Computed values

Q: What does GGA-PBEsol give for Ba2AuN (space group R-3m)?
A: The shear modulus (Hill average) is 18.36 GPa, the Young's modulus (Hill average) is 48.18 GPa, the elastic constant C11 is 60.81 GPa, the elastic constant C12 is 30.71 GPa and the elastic constant C13 is 30.67 GPa.

Task: estimate the MACE-MPA-0 (machine-learned potential) result for CoGaGe (space group P4/nmm) (+2.4% biaxial strain in the (001) plane, other dimensions held).
Answer: energy relative to the unstrained cell 11.81 meV/atom and mean in-plane stress, positive in tension 5.106 GPa

Task: estimate the GGA-PBEsol result for Mg3Ga3Si2SbO14 (space group P321).
Answer: electron effective mass 0.37 electron masses

Task: estimate the AM05 result for tetragonal Pt1 W8 (space group No. 139) (at 16 GPa).
Answer: density of states within about 0.2 eV of the Fermi level 0.792 states/eV per atom

Q: What does MGGAC give for rhombohedral Al5 As3 In2 P4 (space group No. 160)?
A: The hole mass (harmonic mean over directions) is 0.383 m_e.

Q: What does PBEsol+DMFT give for Na2CuSnCl6 (space group R3) (at 0.5 GPa)?
A: The largest lasting moment of a d shell in the paramagnet is 0.004 μB, the largest instantaneous moment of a d shell is 0.201 μB and the mass enhancement of the quasiparticles is 1.000.

Task: estimate the r²SCAN result for monoclinic Al9 Nb1 Ti2 (space group No. 12).
Answer: shortest distance from Nb to its first shell of neighbours 2.715 Å and longest distance from Nb to its first shell of neighbours 2.879 Å

Task: estimate the r²SCAN result for rhombohedral Cu1 Mg2 O6 Rh1 (space group No. 146) (+1% uniaxial strain along [11-20]).
Answer: mean transverse strain -0.331 %

Task: estimate the r²SCAN result for PdZrF6 (space group I4/m) (on the lattice of CuZrF6).
Answer: mean distance to the nearest neighbour 2.002 Å and mean distance from the Pd site to its 6 nearest neighbours 2.109 Å

Task: estimate the GAM result for tetragonal barium iron tantalate (space group No. 123) (+1.6% biaxial strain in the (001) plane, other dimensions held) (remark: not the ground state).
Answer: magnetic moment 0.47 μB per atom

Q: What does CAM-B3LYP give for Hg2SnSiP4 (space group Aem2)?
A: The computed band gap is 3.18 eV.

Task: estimate the SCAN result for trigonal Ge1 Pb6 Si5 (space group No. 156).
Answer: density of states within about 0.4 eV of the Fermi level 0.284 states/eV per atom

Task: estimate the GGA-PBEsol result for Ba3SiS (space group Imma).
Answer: elastic Debye temperature 156.8 K

Task: estimate the r²SCAN result for orthorhombic Fe1 In1 Pb1 (space group No. 46).
Answer: density of states within about 0.2 eV of the Fermi level 0.488 states/eV per atom, spin polarisation near the Fermi level -32.83 % and largest spin moment on one atom 2.684 μB

Task: estimate the HSE06+BSE result for monoclinic mercury(II) molybdate (space group No. 13).
Answer: binding energy of the lowest direct exciton 0.403 eV, energy of the lowest bright exciton 2.869 eV, reflectance at 589 nm 20.38 % and refractive index at 589 nm 2.646

Task: estimate the SCAN result for Ba2Ag4CuGe3 (space group P-4m2) (+1.5% biaxial strain in the (001) plane).
Answer: volume 22.5 Å³ per atom